DFT results

Formula	Symmetry	Theory	Result
Li2AcReN4	Pmn21	r2SCAN meta-GGA	actinium 6d occupation number per atom 1.3; occupied Ac 6d band centre relative to the VBM -2.68 eV; actinium 5f occupation number per atom 0.4; occupied Ac 5f band centre relative to the VBM -2.04 eV; rhenium 5d occupation number per atom 4.2; occupied Re 5d band centre relative to the VBM -4.19 eV
LaSc2Ag2In2 intermetallic	R-3m, rhombohedral	r2SCAN meta-GGA	silver 4d occupation number per atom 9.7; occupied Ag 4d band center relative to the Fermi level -5.09 eV; indium 5s occupation number per atom 1.3; occupied In 5s band center relative to the Fermi level -5.57 eV; indium 5p occupation number per atom 2.8; occupied In 5p band center relative to the Fermi level -1.52 eV